| compound | symmetry | case | functional | remark | result | measured |
|---|---|---|---|---|---|---|
| SbVSe4 | P63/mmc | - | DFT-LDA | - | density of states within about 0.4 eV of the Fermi energy 0.670 states/eV per atom; degree of spin polarisation around EF 39.88 %; largest local spin magnetic moment μ_spin 1.150 μ_B | - |
| Ti2CN | P4/mmm, no. 123 | (100) in-plane biaxial strain of +1.5%, no out-of-plane cell relaxation | GGA-PBE | - | mean NN distance 2.161 Å; shortest Ti nearest-neighbour distance 2.161 Å; longest Ti bond length in the first coordination shell 2.176 Å | - |
| CdZn2Se3 | P3m1, no. 156 | uniaxial [11-20] strain of +1.5% | r2SCAN meta-GGA | - | reciprocal of the direction-averaged inverse hole effective mass 0.365 mₑ; strain energy 1.039 meV atom⁻¹; uniaxial tensile stress (negative in compression) 0.896 GPa | - |
| TiVO4 | Imm2 | - | GGA-PBE | - | formation energy per atom -2.68 eV/atom | - |
| Zr2PbSi3 | C2/m, no. 12 | - | PET-OMat-S (machine-learned potential) | - | formation energy per atom -0.43 eV/atom | - |
| LiBaPrTeO6 | F-43m, no. 216 | - | r2SCAN meta-GGA | doubtful | net magnetic moment μ 0.20 μ_B/atom | - |
| AlSe | - | 2D sheet, +0.75% uniaxial strain along the shortest lattice vector | GGA-PBEsol | - | conduction band minimum below the vacuum level 3.59 eV | - |
| In3GaAl2Sb6 | P-4m2, no. 115 | under biaxial strain of -2% in the (001) plane | MACE-MPA-0 (machine-learned potential) | - | V/N 32.3 Å3/atom | - |
| InCl3 | - | 2D sheet | GGA-PBE | - | electron band mass 0.77 mₑ | - |
| LiBiO3 | R-3c, no. 167 | - | DFT-LDA | - | calculated smallest valence-to-conduction band gap at the same k-point 0.653 eV | LiBiO3 (Pccn): optical gap 1.7 eV (diffuse reflectance) |
| SnSi2O6 | C2, no. 5 | in the TiSi2O6 lattice | GW (G0W0 from PBE) | - | calculated band-gap energy 6.11 eV | - |
| ordered NiP0.5As0.5 | P-6m2, no. 187 | - | BLYP | - | density of states within about 0.2 eV of the Fermi energy 0.585 states/eV per atom | - |
| GaYN2 | P-4m2, no. 115 | - | PBE+D3(BJ) | - | calculated smallest valence-to-conduction band gap at the same k-point 1.761 eV | - |
| Ba2YNbO6 | Fm-3m, no. 225 | under biaxial strain of +0.5% in the (111) plane | r2SCAN meta-GGA | - | lowest Γ-point phonon frequency excluding acoustic modes (imaginary reported as negative) -78.00 cm^-1 | - |
| WSTe | P-6m2, no. 187 | under biaxial strain of +2.4% in the (0001) plane | PBE+D3(BJ) | - | lattice parameter a 3.391 Å; c-axis lattice parameter 12.86 Å; ρ 8.913 g/cm^3; mean NN distance 2.587 Å; shortest Te nearest-neighbour distance 2.709 Å; longest Te bond length in the first coordination shell 2.709 Å | - |
| SnMgSe2 | R-3m, no. 166 | - | PET-OMat-S (machine-learned potential) | - | V/N 24.6 Å3/atom | - |